DFT results

When GaAlAsBi (space group Pmm2) is calculated with PET-OMAD-S (machine-learned potential), the lowest zone-centre optic mode frequency (negative when imaginary) is 53.29 cm^-1. We ran PBE on h-ScN (space group P63/mmc) and found that its lowest zone-centre optic mode frequency (negative when imaginary) is 225.3 cm^-1. When Zn$_2$SeTe (space group P3m1, #156) is calculated with PBE, the lowest zone-centre optic mode frequency (negative when imaginary) is 44.32 cm^-1. When AgCuCl$_2$ (silver copper chloride) (space group P3m1, #156) (+2.4% isotropic strain within the (0001) plane) is calculated with AM05, the lowest zone-centre optic mode frequency (negative when imaginary) is 20.16 cm^-1. We ran PET-MAD-S 1.6 (machine-learned potential) on ScGa$_3$Al$_4$N$_8$ (scandium gallium aluminum nitride) (space group Pm, #6) and found that its lowest zone-centre optic mode frequency (negative when imaginary) is 118.5 cm^-1. We ran MACE-MPA-0+D3(BJ) (machine-learned potential) on YSc$_2$N$_3$ (yttrium scandium nitride) (space group P$\bar{3}$m1, #164) (-1.6% isotropic strain within the (0001) plane) and found that its lowest zone-centre optic mode frequency (negative when imaginary) is 157.1 cm^-1. We ran PET-OMat-S (machine-learned potential) on niobium monophosphide (NbP) (space group I4$_1$md, #109) (+1% isotropic strain within the (001) plane) and found that its lowest zone-centre optic mode frequency (negative when imaginary) is 175.9 cm^-1. We ran r²SCAN+rVV10 on cubic strontium titanium oxide (space group Pm$\bar{3}$m, #221) (-2% uniaxial strain parallel to [110]) and found that its lowest zone-centre optic mode frequency (negative when imaginary) is -91.14 cm^-1. We ran SevenNet-0 (machine-learned potential) on CuAu-ordered Ga$_2$PAs (-1% isotropic strain within the (001) plane) and found that its lowest zone-centre optic mode frequency (negative when imaginary) is 96.55 cm^-1. When Ge$_2$Zn$_2$SeTe$_3$ (space group P4/mmm, #123) is calculated with PET-OMat-S (machine-learned potential), the lowest zone-centre optic mode frequency (negative when imaginary) is -100.8 cm^-1. We ran PBEsol on MgGeNP (space group P3m1, #156) and found that its lowest zone-centre optic mode frequency (negative when imaginary) is 136.3 cm^-1. We ran LDA on tetragonal hafnium dioxide and found that its lowest zone-centre optic mode frequency (negative when imaginary) is 109.3 cm^-1 and its average high-frequency dielectric constant is 5.170. In experiments on HfO2 (phase not stated), the electronic permittivity is 4 (refractive index squared). We ran PBEsol on hcp Y (space group P63/mmc) and found that its lowest zone-centre optic mode frequency (negative when imaginary) is 89.51 cm^-1. When SnSi$_4$Ge$_5$ (space group I$\bar{4}$m2, #119) (-2.4% isotropic strain within the (001) plane) is calculated with GFN1-xTB (tight binding), the lowest zone-centre optic mode frequency (negative when imaginary) is 33.94 cm^-1. We ran LDA on CuAu-I ordered InGaAs$_2$ (+1% isotropic strain within the (001) plane) and found that its lowest zone-centre optic mode frequency (negative when imaginary) is 56.58 cm^-1. We ran MACE-MPA-0+D3(BJ) (machine-learned potential) on La2TaNbO8 (space group P2) and found that its lowest zone-centre optic mode frequency (negative when imaginary) is 101.3 cm^-1. We ran MACE-MPA-0 (machine-learned potential) on MoMnPAs (space group P3m1, #156) (remark: not the ground state) and found that its lowest zone-centre optic mode frequency (negative when imaginary) is 173.9 cm^-1. When CsAgO (cesium silver oxide) (space group I4/mmm, #139) (+1% isotropic strain within the (001) plane) is calculated with PBE, the lowest zone-centre optic mode frequency (negative when imaginary) is 36.23 cm^-1. When Sc3AlN4 (space group Pmmm) (+1.5% biaxial strain in the (100) plane) is calculated with r2SCAN (remark: doubtful: two programs disagree under PBEsol), the lowest zone-centre optic mode frequency (negative when imaginary) is -158.2 cm^-1. We ran MACE-MPA-0 (machine-learned potential) on intermetallic GdScFe$_4$ (space group F$\bar{4}$3m, #216) (remark: not the ground state) and found that its lowest zone-centre optic mode frequency (negative when imaginary) is 134.0 cm^-1. When Ta$_3$NbO$_{10}$ (tantalum niobium oxide) (space group Amm2, #38) (under 3 GPa) is calculated with PBEsol, the lowest zone-centre optic mode frequency (negative when imaginary) is 35.40 cm^-1. When a two-dimensional crystal of lead monoselenide (PbSe) is calculated with PBEsol, the lowest zone-centre optic mode frequency (negative when imaginary) is 36.48 cm^-1. When Zr$_3$Sn$_3$N$_8$ (zirconium tin nitride) (space group R3, #146) is calculated with PET-OMAD-S (machine-learned potential), the lowest zone-centre optic mode frequency (negative when imaginary) is 63.00 cm^-1. We ran CHGNet 0.3.0+D3(BJ) (machine-learned potential) on BiSbTe$_3$ (space group R3m, #160) (-2.25% isotropic strain within the (0001) plane) and found that its lowest zone-centre optic mode frequency (negative when imaginary) is 19.44 cm^-1. We ran PET-OMat-S (machine-learned potential) on Mg$_3$ZnSe$_4$ (magnesium zinc selenide) (space group P$\bar{4}$3m, #215) and found that its lowest zone-centre optic mode frequency (negative when imaginary) is 74.90 cm^-1. We ran PET-OMat-S (machine-learned potential) on tin difluoride (SnF$_2$) (space group P4$_1$2$_1$2, #92) (-1.6% uniaxial strain parallel to [100]) and found that its lowest zone-centre optic mode frequency (negative when imaginary) is 35.59 cm^-1. We ran PBEsol on Na3LiS4 (space group P-6m2) (-1% uniaxial strain along [0001]) and found that its lowest zone-centre optic mode frequency (negative when imaginary) is -59.76 cm^-1. We ran SevenNet-0 (machine-learned potential) on Sb2Ti2O7 (space group Fd-3m) and found that its lowest zone-centre optic mode frequency (negative when imaginary) is -228.1 cm^-1. When HfZr$_2$TiO$_8$ (hafnium zirconium titanium oxide) (space group Cmmm, #65) (-2% isotropic strain within the (001) plane) is calculated with PBE, the lowest zone-centre optic mode frequency (negative when imaginary) is 64.45 cm^-1, the average high-frequency dielectric constant is 5.632 and the mean long-wavelength refractive index is 2.373. We ran SevenNet-l3i5 (machine-learned potential) on aluminum orthoniobate (AlNbO$_4$) (space group P$\bar{4}$m2, #115) and found that its lowest zone-centre optic mode frequency (negative when imaginary) is -62.09 cm^-1. We ran PET-OMat-S+D3(BJ) (machine-learned potential) on AlGa$_5$N$_6$ (aluminum gallium nitride) (space group P$\bar{6}$m2, #187) and found that its lowest zone-centre optic mode frequency (negative when imaginary) is -36.36 cm^-1. When Cs$_2$PbMgBr$_6$ (cesium lead magnesium bromide) (space group Pmm2, #25) is calculated with LDA, the lowest zone-centre optic mode frequency (negative when imaginary) is -47.34 cm^-1.